Formula  Symmetry  Theory  Volume per atom [Å3/atom]
tetragonal WRh₂Pt₆  P4₂/mnm, tetragonal  r²SCAN  14.9